compound	space group	functional	crystal density [g/cm³]	average nearest-neighbor distance [Å]	a [Å]	cell length b [Å]	lattice parameter c [Å]	mean bond length at the As site for 3-fold coordination [Å]
Ge4AsP3Se4	P1	r2SCAN+D3(BJ)	4.478	2.344	6.082	7.480	7.641	2.432